r2SCAN gives TaNb2Mo7W (Cm, No. 8) a mean interatomic distance between tungsten and its 8 nearest neighbouring atoms of 2.756 Å and a mean interatomic distance between molybdenum and its 8 nearest neighbouring atoms of 2.756 Å.